Calculated properties

DFT-r2SCAN run on amorphous In-Ga-Zn oxide (In:Ga:Zn = 1:1:2), O atom (bonded to 2 In, 1 Ga and 1 Zn; 2.47 Å from the defect) at interstitial H (charge -1; as H on metal; nearest metals Ga at 1.7 Å, In at 1.9 Å, Zn at 2.7 Å, In at 3.1 Å and Zn at 3.2 Å) (remark: not checked against measurements; a learned potential made the glass; usually not the lowest form at this charge; without the cell's charged background, about 0.2 eV higher per unit of positive charge; with the core hole its sign may differ) finished: O 1s binding energy shift in the initial-state approximation, relative to the O mean in the pristine film = 0.11 eV, initial-state O 1s core-level binding energy shift relative to the same atom in the defect-free structure = 0.04 eV
PBEsol ΔSCF on r²SCAN+rVV10 geometries run on amorphous Al2O3 with 7.2 F atoms/nm², C atom (bonded to 3 H and C; C-C 1.53 Å) of intact adsorbed AlEt3, 0.90 nm⁻² coverage (remark: its lab check passed, but had no case like this; one small patch, and a learned potential made the glass; the surface is metastable, as it has a lower form; partly dissociated, with a bond stretched by over 18%; a bond of the surface opens) finished: BE(C 1s) relative to E_vac of the surface prior to adsorption (single-line experimental calibration) = 290.93 eV
LDA on r²SCAN+rVV10 geometries run on a free-standing (101) film of 6 cation layers cut from tetragonal (P42/nmc) HfO2, indexed on a 3.6 × 3.6 × 5.2 Å cell, bare, doped with 2 In for Hf and 1 O vacancy per 45 Å² cell, dopants in the outermost cation layer (remark: the same calculation in r2SCAN+rVV10 missed its lab check; includes the doped film's leaving its phase; the doped film is only metastable with the dopants in the middle) finished: segregation energy from the film's middle (negative if favorable) = -1.305 eV per In
rev-vdW-DF2//r²SCAN+rVV10 run on α-cristobalite SiO2(101) with 4.9 single silanols per nm², reaction O-H* + NiCp2 → O-Ni(C5H5)* + CpH (first ligand exchange), 1.63 nm² cell (remark: r2SCAN+rVV10 missed its lab check on barriers) finished: overall energy barrier including desorption (largest rise from any state to a later one) = 1.15 eV
DFT-HSE06 run on interstitial oxygen near the interface between amorphous HfO2 and the underlying amorphous In3GaZn2O8, at a depth of 2.8 Å in amorphous HfO2 from interface 1, bonded to 3 Hf + 1 O for q = +2 and to 3 Hf for q = -2 (remark: one site in one model; a metastable level; the glass itself may hold the carrier; the defect moves or rebonds away from this site; this method missed its lab check; includes rebonding) finished: mass-weighted displacement ΔQ between charge states 0 and -1 = 8.2 amu^½ Å
r²SCAN+rVV10 run on freestanding (101)-oriented tetragonal ZrO2 (P42/nmc) thin film with a thickness of 5 cation layers, hkl in the 3.6 × 3.6 × 5.2 Å cell setting, 1×2 surface supercell, pristine surfaces (remark: not checked against measurements) finished: mean metal–ligand bond distance ⟨d⟩ in metal layer 1 numbered from the surface and averaged over the two faces = 2.135 angstrom, mean metal–ligand bond distance ⟨d⟩ in metal layer 2 numbered from the surface and averaged over the two faces = 2.157 angstrom, mean metal–ligand bond distance ⟨d⟩ in metal layer 3 numbered from the surface and averaged over the two faces = 2.159 angstrom
LAK ΔSCF on r²SCAN geometries run on amorphous In-Zn oxide (In:Zn = 1:2), O atom (neighbours Zn at 1.91 Å (which has 3 O), Zn at 1.92 Å (4 O), Zn at 2.05 Å (4 O), In at 2.13 Å (6 O); 2.56 Å from the defect) at an O vacancy holding one H (charge +1; as H on metal; the missing O was bonded to 2 In and 2 Zn; nearest metals Zn at 1.9 Å, In at 2.1 Å, In at 2.3 Å, Zn at 2.9 Å and Zn at 3.5 Å) (remark: not checked against measurements; a learned potential made the glass; without the cell's charged background, about 0.2 eV higher per unit of positive charge) finished: O 1s core-level shift (CLS) from the mean O binding energy in the pristine film = 0.31 eV
PBE0-D3(BJ)//ωB97X-D3(BJ) run on gas-phase dissociation GeMe2I2 → GeMe2I + I (remark: not checked against measurements) finished: dissociation energy at 0 K = 2.92 eV
ωB97M-V//ωB97X-D3(BJ) run on bond cleavage in isolated PH2(SiH3)⁻ giving PH2 + SiH3⁻ (remark: not checked against measurements; the ion is at best metastable) finished: dissociation energy D_0 = 0.99 eV
transition-state theory on optB88-vdW//r²SCAN+rVV10 (no better than guessing on published processes) run on bare Co(0001) versus amorphous HfO2 with 6.7 OH per nm², initial uptake of MoO2Cl2 after the inhibitor (dimethylamino)trimethylsilane (100 Pa; a full layer wherever it stays), precursor at 10 Pa (remark: r2SCAN+rVV10 missed its lab check on sticking probabilities; first steps on ideal surfaces, not a film's selectivity; one patch of a glass that a learned potential made; this approach missed its lab check on selectivity; uptake on Co(0001) is rough) finished: log10 of the Co(0001)/HfO2 uptake rate ratio at 250 °C = 2.3
HSE06 (relaxed in HSE06) run on amorphous indium gallium oxide (In:Ga = 1:1 in atomic ratio) with interstitial hydrogen, averaged over samples, EF at the CBM, relative to ½H2 (remark: a learned potential made the glass; not checked against measurements) finished: E_f at the most stable site (q = +1) = -1.11 eV, formation energy at the most stable site in charge state -1 (hydride only at charge -1) = 0.86 eV
DFT-PBEsol run on wurtzite GaN with Sc on 12.5% of the cation sites, stress-free, one quasi-random Ga42Sc6N48 cell, uniform polarization reversal through the layered hexagonal structure finished: Psp (half the switching charge along c) = 128.3 μC/cm²
r²SCAN+rVV10 run on bare platinum(111), reaction Ru(tmm)(CO)3 → C7H5O3Ru* + H* (by C-H scission; Ru(tmm)(CO)3 = tricarbonyl(trimethylenemethane)ruthenium) at a full inhibitor layer of butanethiol (bound by BuSH → C4H9S* + ½ H2; 5.4 per nm²), 1.67 nm² periodic slab model (remark: not checked against measurements; a surface atom is drawn up, over an unknown barrier; from a constrained structure, not a true saddle) finished: ETS relative to the separated reactants = 3.87 eV, ETS − EIS, with the adsorbed state as initial state (IS) = 4.30 eV, increase in TS energy caused by the inhibitor, relative to the uninhibited surface, each at its best site = 6.90 eV
DFT (LDA) run on Hf0.5Zr0.5O2:Sc (Pca2₁, 12.5% cation-site substitution, 3.12% of O sites vacant for charge balance), zero pressure, one Hf14Zr14Sc4O62 SQS (remark: not checked against measurements) finished: lattice parameter a = 5.142 angstrom, b-axis lattice constant = 5.006 angstrom, lattice constant c = 5.033 angstrom
r²SCAN-D4/SMD//B3LYP-D4 run on the aqueous cleavage of the Ti-O bond of Ti(OH)2F-OTi(OH)3 (a cluster model of TiO2) by water, 3 further explicit waters, in pure water, hydrolysis (remark: this method missed its lab check; the change with temperature is unreliable; the metal has fewer neighbors than in many solids, so may react far more easily than its film; the metal may hold too few waters; ωB97M-V's barriers on metals are below measured ones; forms with a further bridge, which can be much lower, were left out) finished: log10(k_Eyring/s⁻¹) per bond at 80 °C in pure water = 6.5, log10(k_Eyring/s⁻¹) per bond at 160 °C in pure water = 6.0
PBE0-D3(BJ)//ωB97X-D3(BJ) run on gas-phase dissociative ionization e⁻ + YCp2 → YCp⁺ + Cp + 2 e⁻ (remark: not checked against measurements) finished: 0 K thermochemical threshold energy = 9.59 eV
HSE06 + Boltzmann transport with a constant mean free path run on LiRh3 in Imm2, geometry optimized at the r²SCAN level, axis convention a < c < b (remark: the same calculation in r2SCAN missed its lab check; so anisotropic that a polycrystal's value can lie far from the mean) finished: ordinary low-field Hall coefficient RH for B ∥ a at 295 K (negative for electrons) = 0.692 ×10⁻¹⁰ m³/C, low-field ordinary Hall constant at 295 K for a field applied along the b direction (positive if hole-like) = 0.547 ×10⁻¹⁰ m³/C, ordinary Hall coefficient R0 in the low-field limit (T = 295 K, H ∥ c, negative for electrons) = 1.46 ×10⁻¹⁰ m³/C, orientationally averaged weak-field ordinary Hall coefficient at 295 K = 0.899 ×10⁻¹⁰ m³/C
DFT-r2SCAN run on amorphous In-Ga-Zn-O (In:Ga:Zn = 5:1:6), In atom (bonded to 5 O; 3.37 Å from the defect) at interstitial H (charge -1; as H on metal; nearest metals In at 1.8 Å, Zn at 2.2 Å, Zn at 2.5 Å, Zn at 3.2 Å and In at 3.3 Å) (remark: such values missed their lab check, which had only other elements; a learned potential made the glass; usually not the lowest form at this charge) finished: nuclear quadrupole interaction constant C_Q(¹¹⁵In) = 216 MHz, quadrupole asymmetry parameter η = 0.65
LAK on r²SCAN geometries run on amorphous-phase InGaZnO4, Ga atom (bonded to 5 O; 3.18 Å from the defect) at an O vacancy (charge +2; the missing O was bonded to 2 In and 1 Ga; nearest metals Ga at 2.4 Å, In at 2.5 Å, In at 2.5 Å, Ga at 3.0 Å and Zn at 3.1 Å) (remark: such values missed their lab check; a learned potential made the glass) finished: ⁷¹Ga NMR quadrupolar coupling parameter C_Q = 5.2 MHz
RPBE//r²SCAN+rVV10 run on 2×1-reconstructed clean Ge(001), reaction C (adatom) + Ge (top layer) → C (top layer) + Ge (adatom) (an adatom's exchange into the top layer), 2.56 nm² simulation cell (remark: not checked against measurements) finished: E_rxn = -0.97 eV
r²SCAN+rVV10 run on Sr-Ge co-doped wurtzite GaN with 25% Sr and 25% Ge on the cation sites, zero pressure, one Ga24Sr12Ge12N48 SQS (remark: the gap is narrow, which makes responses unsure) finished: average Born effective charge of Ga perpendicular to the c axis = 2.74 e, mean Born effective charge of gallium parallel to the c axis = 2.82 e, average Born effective charge of Sr perpendicular to the c axis = 2.32 e, mean Born effective charge of strontium parallel to the c axis = 2.38 e, average Born effective charge of Ge perpendicular to the c axis = 3.20 e, mean Born effective charge of germanium parallel to the c axis = 3.13 e
collision theory for hard spheres 5 Å across run on AlCl3 + Al(C2H5)3 → Al(C2H5)Cl2 + Al(C2H5)2Cl (gas-phase ligand exchange) (remark: not checked against measurements; no saddle was found, and the real rate may be far lower) finished: upper-bound log₁₀[k∞(100 °C)/(cm³ molec⁻¹ s⁻¹)] = -9.6, upper-bound log₁₀[k∞(200 °C)/(cm³ molec⁻¹ s⁻¹)] = -9.5, upper-bound log₁₀[k∞(300 °C)/(cm³ molec⁻¹ s⁻¹)] = -9.5, upper-bound log₁₀[k∞(400 °C)/(cm³ molec⁻¹ s⁻¹)] = -9.4
DFT-PBEsol run on tetragonal-phase HfO2 with space group P42/nmc, polar-phase (001) in-plane lattice, ε∥ = 0%, this phase in its lowest-energy epitaxial orientation (remark: the same calculation in r2SCAN+rVV10 missed its lab check) finished: energy relative to the polar o-phase (Pca2_1) film = 80.2 meV per formula unit
r²SCAN+rVV10 run on B-doped layered hexagonal Al0.75Sc0.25N (8.33% of cation sites, layers held flat), epitaxial constraint: wurtzite-phase (0001), biaxial strain +3%, single quasirandom configuration, Al32Sc12B4N48 (remark: not checked against measurements) finished: relative energy (wurtzite film = 0) = 116.8 meV per formula unit
HSE06-D3(BJ)//r²SCAN+rVV10 with a ωB97M-V cluster correction run on H-covered Si(001)-2×1, with its top three layers of Ge, reaction H* + H* → H2(g) (recombinative desorption) with one atom from each of two neighbouring top atoms that aren't dimerised (GeH-H and GeH-H), 2.36 nm² simulation cell (remark: not checked against measurements) finished: energy change of reaction, final state = separated products = 0.02 eV, energy of reaction to the adsorbed products (desorption not included) = -0.03 eV, E_des of the gaseous product = 0.05 eV
RPBE//rev-vdW-DF2 run on reaction Cu(P(CH3)3)(Cp)* → Cu(P(CH3)3)* + (Cp)* on Al-terminated θ-CuAl2(001) (remark: this method puts whole depositions too far uphill) finished: ΔE of reaction with adsorbates at infinite separation = -1.02 eV
B2GP-PLYP-D3(BJ)//ωB97X-D3(BJ) run on gaseous Sn(acac)⁻, triplet, anion of: (acetylacetonato)tin (remark: the singlet is spin-contaminated, so the true gap is probably about twice this; a ground state's spin is unsure) finished: ΔE(triplet → singlet) excluding zero-point energy = 0.03 eV
DFT-r2SCAN run on Ta grain boundary (bcc, Σ17, symmetric tilt, plane (530), axis [001]) (remark: not checked against measurements) finished: W_sep = 4.02 J m⁻²
CCSD(T)//PBE0-D3(BJ) run on gas-phase reaction BH2(NHtBu) → BH2(NH2) + Me2C=CH2 (remark: not checked against measurements) finished: reaction enthalpy at 298 K = 67.8 kJ/mol
DFT-r2SCAN run on amorphous In-Ga-Zn oxide (In:Ga:Zn = 1:2:1), O atom (neighbours Ga at 1.93 Å (which has 4 O), In at 2.18 Å (5 O), In at 2.24 Å (6 O), In at 2.24 Å (5 O); 2.46 Å from the defect) at an O vacancy holding one H (charge +1; as H on metal; the missing O was bonded to 1 In, 2 Ga and 1 Zn; nearest metals Ga at 1.8 Å, In at 2.0 Å, Ga at 2.5 Å, Zn at 2.6 Å and Ga at 3.7 Å) (remark: not checked against measurements; a learned potential made the glass; without the cell's charged background, about 0.2 eV higher per unit of positive charge; with the core hole its sign may differ) finished: O 1s binding energy shift in the initial-state approximation, relative to the O mean in the pristine film = 1.19 eV, initial-state O 1s core-level binding energy shift relative to the same atom in the defect-free structure = 0.43 eV
ωB97M-V//ωB97X-D3(BJ) run on formation of the CO⁺/SnF4⁻ ion pair in electron collisions with free SnF4(CO) molecules (remark: not checked against measurements) finished: 0 K thermochemical threshold energy = 11.98 eV
ωB97M-V//ωB97X-D3(BJ) run on gaseous MnF4⁺, cation of: manganese tetrafluoride finished: spin multiplicity of the ground state = 3